Computed values

Bi4InSe7 (C2/m)
functional: r2SCAN+rVV10
mean atomic volume: 28.2 Å³/atom

Ta2V2C3 (C2/m), interstitial He
functional: DFT-r2SCAN
He binding energy (one added atom): -3.26 eV
lattice volume expansion due to a single helium interstitial: 5.4 Å3
difference in total cell magnetic moment (with minus without one interstitial He atom): 0.00 μB

Sb3AsSe6 (P21/m), start: HSE06
functional: G0W0 from HSE06
minimum direct G0W0 band gap (HSE06 starting point): 0.58 eV
minimum direct gap minus fundamental gap (G0W0 on HSE06): 0.12 eV

LiTlTi4(PO4)6 (R-3, rhombohedral), gap: HSE06, wavelength: 589, thickness: 500
functional: r2SCAN with independent particles and HSE06's gap, at long wavelengths
long-wavelength refractive index (IPA): 1.88
independent-particle birefringence Δn in the long-wavelength limit: 0.037